{"compound": "amorphous Si3N4 surface with 4.3 NH2 nm⁻² and 4.3 NH nm⁻²", "system": "tetraisopropoxohafnium adsorbed on a full inhibitor layer of acetylacetone (enol) (bound by Hacac + NH2* → C5H7O2* + NH3; 3.4 per nm²), less one molecule per cell,, 1.16 nm² cell", "method": "HSE06-D3(BJ)//r2SCAN+rVV10", "remark": "not checked against measurements; crowded by its periodic images; one patch of a glass that a learned potential made; the slab has a lower form", "energy of molecular adsorption, with negative values meaning bound [eV]": -1.23}
{"compound": "amorphous SiO2 with 4.1 OH per 100 Å² of surface", "system": "Mo(CO)6 adsorbed on a full inhibitor layer of butyltrihydroxysilane (bound by Si(nBu)(OH)3 + H* → SiC4H11O2* + H2O; 2.8 per nm²), 1.45 nm² cell", "method": "rev-vdW-DF2//r2SCAN+rVV10", "remark": "not checked against measurements; one patch of a glass that a learned potential made; the slab has a lower form", "energy of molecular adsorption, with negative values meaning bound [eV]": -0.58}